We ran LAK on r²SCAN geometries on a Zn atom (bonded to 4 O; 3.49 Å from the defect) at an O vacancy holding one H (charge +1; as H on metal; the missing O was bonded to 1 In, 1 Ga and 1 Zn; nearest metals In at 2.1 Å, Zn at 2.4 Å, Ga at 3.3 Å, In at 3.5 Å and Zn at 3.7 Å) in low-density a-InGaZnO$_4$ (ρ = 5.24 g/cm³) (remark: such values missed their lab check; a learned potential made the glass; includes a lasting rearrangement of the glass) and found that its C_Q (e²qQ/h) of ⁶⁷Zn is 24.2 MHz.
When a Zn atom (bonded to 3 O and 1 H; to 4 O without the defect; 1.75 Å from the defect) at an O vacancy holding one H (charge +1; as H on metal; the missing O was bonded to 4 Zn; nearest metals Zn at 1.7 Å, Zn at 2.0 Å, Zn at 2.4 Å, Zn at 2.6 Å and Zn at 3.4 Å) in a-InZnO (In:Zn = 1:3) is calculated with r2SCAN (remark: such values missed their lab check; a learned potential made the glass; includes a lasting rearrangement of the glass; the sign means little, as η is near 1), the C_Q (e²qQ/h) of ⁶⁷Zn is 13.3 MHz and the EFG tensor asymmetry is 0.99.
When a Zn atom (bonded to 5 O; to 4 O without the defect; 2.62 Å from the defect) at interstitial H (charge -1; as a hydroxyl; nearest metals Ga at 2.4 Å, Zn at 2.4 Å, Zn at 2.6 Å, Zn at 2.7 Å and Zn at 2.9 Å) in amorphous oxide with a metal composition of In:Ga:Zn = 2:1:2 is calculated with HSE06 on r²SCAN geometries (remark: such values missed their lab check; a learned potential made the glass; metals trap two of the electrons, and in HSE06 such forms are almost never as stable as charge +1; includes a lasting rearrangement of the glass), the C_Q (e²qQ/h) of ⁶⁷Zn is 22.3 MHz.
We ran LAK on r²SCAN geometries on a Zn atom (neighbours O at 1.87, 1.97 and 1.99 Å; H at 1.91 Å; nearest metal In at 3.02 Å; 1.91 Å from the defect) at an O vacancy holding one H (charge +1; as H on metal; the missing O was bonded to 3 In and 1 Zn; nearest metals Zn at 2.0 Å, In at 2.2 Å, In at 2.5 Å, In at 2.5 Å and In at 3.6 Å) in amorphous In-Ga-Zn oxide (In:Ga:Zn = 3:1:2) (remark: such values missed their lab check; a learned potential made the glass; the sign means little, as η is near 1) and found that its C_Q (e²qQ/h) of ⁶⁷Zn is 34.9 MHz and its EFG tensor asymmetry is 0.93.
When a Zn atom (bonded to 4 O; to 3 O without the defect; 3.98 Å from the defect) at an O vacancy (charge 0; the missing O was bonded to 1 Ga and 3 Zn; nearest metals Zn at 1.4 Å, Zn at 1.6 Å, Zn at 2.0 Å, Ga at 2.5 Å and Zn at 2.9 Å) in amorphous oxide with a metal composition of In:Ga:Zn = 1:3:6 is calculated with r2SCAN (remark: such values missed their lab check; a learned potential made the glass), the C_Q (e²qQ/h) of ⁶⁷Zn is 40.6 MHz and the EFG tensor asymmetry is 0.14.
We ran r2SCAN on a Zn atom (bonded to 4 O at 1.93 to 2.09 Å) in amorphous oxide with a metal composition of In:Ga:Zn = 4:2:3 (quenched structure 4, no defects) (remark: such values missed their lab check; a learned potential made the glass) and found that its C_Q (e²qQ/h) of ⁶⁷Zn is 22.0 MHz and its EFG tensor asymmetry is 0.47.
When a Zn atom (bonded to 3 O at 1.84 to 2.03 Å) in amorphous oxide with a metal composition of In:Ga:Zn = 1:1:2 (quenched structure 1, no defects) is calculated with r2SCAN (remark: such values missed their lab check; a learned potential made the glass; the sign means little, as η is near 1), the C_Q (e²qQ/h) of ⁶⁷Zn is 46.9 MHz and the EFG tensor asymmetry is 0.99.
When a Zn atom (bonded to 4 O; 3.92 Å from the defect) at an O vacancy (charge 0; the missing O was bonded to 2 In and 2 Zn; nearest metals In at 1.5 Å, Zn at 1.9 Å, In at 2.6 Å, Zn at 3.0 Å and Zn at 3.0 Å) in a-InZnO (In:Zn = 1:2) is calculated with LAK on r²SCAN geometries (remark: such values missed their lab check; a learned potential made the glass), the C_Q (e²qQ/h) of ⁶⁷Zn is 33.6 MHz.
When a Zn atom (bonded to 4 O at 1.94 to 2.04 Å) in amorphous In-Zn oxide (In:Zn = 1:1) (defect-free, quenched sample 4) is calculated with r²SCAN with semicore states (remark: such values missed their lab check; a learned potential made the glass), the C_Q (e²qQ/h) of ⁶⁷Zn is 15.9 MHz.
When a Zn atom (bonded to 5 O; 3.57 Å from the defect) at an O vacancy holding one H (charge +1; as H on metal; the missing O was bonded to 4 Zn; nearest metals Zn at 1.7 Å, Zn at 2.1 Å, Zn at 2.7 Å, Zn at 2.7 Å and Ga at 3.2 Å) in a-GaZnO (Ga:Zn = 1:5) is calculated with r2SCAN (remark: such values missed their lab check; a learned potential made the glass), the C_Q (e²qQ/h) of ⁶⁷Zn is -18.2 MHz and the EFG tensor asymmetry is 0.65.
We ran r2SCAN on a Zn atom (bonded to 5 O; 3.95 Å from the defect) at interstitial H (charge -1; as H on metal; nearest metals Ga at 1.6 Å, In at 2.5 Å, Zn at 3.3 Å, Zn at 3.3 Å and In at 3.3 Å) in amorphous oxide with a metal composition of In:Ga:Zn = 2:2:1 (remark: such values missed their lab check; a learned potential made the glass; usually not the lowest form at this charge) and found that its C_Q (e²qQ/h) of ⁶⁷Zn is 8.0 MHz and its EFG tensor asymmetry is 0.54.